r2SCAN+rVV10 run on short-circuited Ru(0001)/HfO₂(111)/Ru(0001) capacitor with a polar Pca2_1 film, 6 cation planes thick, hcp Ru strained to fit the film, abrupt single-domain model, polarization counted from cubic fluorite, with 1/2 H added for each outermost cation at its top interface, polarized away from the top interface, at the interface that the polarization points away from (remark: not checked against measurements) finished: number of contacts from film H to electrode Ru, normalized by interface area = 4.5 per nm², shortest H(film)–Ru(electrode) distance = 1.62 Å, mean contact distance d(H_film–Ru_electrode) = 1.63 Å, number of contacts from film O to electrode Ru, normalized by interface area = 8.9 per nm², shortest O(film)–Ru(electrode) distance = 2.00 Å, mean contact distance d(O_film–Ru_electrode) = 2.21 Å